{"compound": "AgBP2S6", "system": "2D form, ε_biax = -0.75% in plane", "method": "MACE-MPA-0 (machine-learned potential)", "energy difference ΔE with respect to the unstrained lattice [meV atom⁻¹]": 0.805, "mean normal membrane stress (tension positive) [N/m]": -0.523}
{"compound": "PbCr2GeO6", "space_group": "P4mm, #99", "method": "r2SCAN meta-GGA", "near-Fermi-level density of states (DOS, window half-width ≈ 0.2 eV) [states/eV per atom]": 0.356, "near-EF spin polarization [%]": 100, "largest local magnetic moment (spin contribution) [μ_B]": 2.292}
{"compound": "HfCrTaN3", "space_group": "P3m1, #156", "method": "PET-OMat-S (machine-learned potential)", "stiffness matrix element C44 [GPa]": 159.9, "Voigt-Reuss-Hill Poisson ratio ν_VRH": 0.301, "longitudinal wave speed cL in a polycrystal [km/s]": 5.905, "polycrystalline transverse sound velocity [km/s]": 3.148, "elastic Debye temperature θD [K]": 481.0}
{"compound": "Pt6NiB3", "space_group": "Cm", "method": "DFT (PBE)", "mean atomic volume [Å^3/atom]": 12.6}